Simulation summary

When InAlO3 in R3c, No. 161 (+2% isotropic strain within the (0001) plane) is calculated with PW91, the effective mass of electrons is 0.27 mₑ. We ran PET-OMat-S (machine-learned potential) on Cd2BeS2Se in P3m1, No. 156 and found that its formation energy is -0.59 eV per atom. We ran DFT (PBEsol) on α-CsReO4 in I41/amd and found that its effective mass of electrons is 2.16 mₑ. When dhcp aluminium in P6_3/mmc, No. 194 is calculated with r2SCAN meta-GGA, the D(E) averaged from about 0.2 eV below to about 0.2 eV above EF is 0.363 states/eV per atom and the average band velocity magnitude at EF is 13.77 10⁵ m/s. We ran TPSS on In2GaAsSb2 in C2/m (C2 order with 50% unlike pairs) (remark: doubtful: it includes the strain energy of another functional's geometry) and found that its E − E(Imm2 ordering) is -0.032 meV atom⁻¹. When YSi2NbO8 in I-4, No. 82 is calculated with DFT (PBEsol), the volume is 9.9 Å³/atom. We ran PET-MAD-S 1.6 (machine-learned potential) on WMoO6 in P4/mmm and found that its bulk modulus B0 is 215 GPa. When HfZr3O8 in Amm2 (at 15 GPa) is calculated with mBJ (remark: doubtful), the directional harmonic mean hole mass ⟨1/mh*⟩⁻¹ is 1.166 mₑ.